First-principles data

A substitutional silicon impurity at the nitrogen site (SiN) in aluminum nitride (AlN) (charge +2, spin 3/2, about C3v symmetry, nucleus: Si with 4 Al at 2.39 to 2.42 Å, part of the defect and with the most spin) was studied in HSE06 hybrid DFT (remark: the isotropic part lacks core polarization), where its principal ²⁹Si hyperfine value (smallest in size) equals -27.7 MHz, its principal ²⁹Si hyperfine value (middle in size) equals -29.6 MHz and its principal ²⁹Si hyperfine value (largest in size) equals -29.6 MHz.
the B-O bond-breaking reaction in wet etching of borosilicate glass (modeled as a BF2-OSi(OH)3 cluster) by aqueous H3PO4 (3 further explicit waters, etchant at 1 mol/L, associative path) was studied in LC-ωPBE-D3(BJ)/SMD//B3LYP-D4 (remark: this method missed its lab check; the change with temperature is unreliable; rough, as its top isn't a saddle), where its log10 of the Eyring rate per bond in s⁻¹ (80 °C, 1 mol/L of etchant) equals 1.1 and its log10 of the Eyring rate per bond in s⁻¹ (160 °C, 1 mol/L of etchant) equals 3.4.
SiCl2SiCl3* dissociation into SiCl3* and SiCl2* on the Ni/Si-terminated NiSi(111) surface was studied in harmonic transition-state theory on r2SCAN+rVV10//rev-vdW-DF2 (remark: the same calculation in rev-vdW-DF2 missed its lab check on barriers; an earlier saddle may be higher), where its log10 of the forward rate constant in s⁻¹ (200 °C) equals 8.3, its log10 of the forward rate constant in s⁻¹ (300 °C) equals 9.0, its log10 of the forward rate constant in s⁻¹ (400 °C) equals 9.5 and its log10 of the backward rate constant in s⁻¹ (300 °C, per site at unit coverages) equals 1.1.
CH3 on S's site in free-standing monolayer 2H-MoS2 was studied in HSE06 hybrid DFT (remark: the same atoms are lower as another defect; the spin is unsure; such sites, shapes and spins missed their lab check), where its net spin moment (charge -1) equals 2 μB.
Within ωB97M-V/SMD//B3LYP-D4, the first intermediate in the aqueous cleavage of the Si-O bond of Si(OH)2F-OSiH3 (a cluster model of SiO2) by water (helped by acetic acid) (3 further explicit waters, etchant at 1 mol/L, associative path; at this point: adduct) is found to have a Si-O Wiberg bond order (bond to the leaving group) of 0.69, an intrinsic atomic orbital charge on the central Si of 1.93 e and an intrinsic atomic orbital charge on the leaving O of -1.02 e.
The reaction Si-CH3 + H2O → Si-OH + CH4 of one molecule with one Si-CH3 bond in organosilica glass (SiCOH) with equimolar CH3 and Si (model composition Si22C22O33H66) (at one 1.85 Å bond picked for a low transition state, with the attacked Si bonded to 2 O and 2 C, and the leaving C to 3 H and 1 Si at angles of 111°, 111° and 113° to the bond) was studied in r2SCAN on r2SCAN+rVV10 geometries (remark: barely checked against measurements; the glass is a bond-switching model; probably about 0.2 eV too low, to judge by coupled cluster on molecules), where its transition-state energy (relative to the free gas and the empty glass) equals 1.77 eV and its activation barrier (from the molecule's lowest state beside the bond) equals 2.09 eV.
A lattice vacancy next to fluorine at an interstitial site (Va_Si–F_i) in silicon (Si) (charge -1, spin 1, about C3v symmetry) was studied in DD-PBE0 on HSE06 geometries (remark: such values missed their lab check; not corrected for spin contamination), where its zero-field splitting D (spin-spin part only) equals 655 MHz and its size of the zero-field splitting E (spin-spin part only) equals 0.00 MHz.
the product complex of the gas-phase ligand exchange ZnCl2 + Zn(C2H5)2 → Zn(C2H5)Cl + Zn(C2H5)Cl (singlet) was studied in PBE0-D3(BJ)//ωB97X-D3(BJ) (remark: not checked against measurements), where its enthalpy at 298 K relative to the separated reactants equals -118.7 kJ/mol.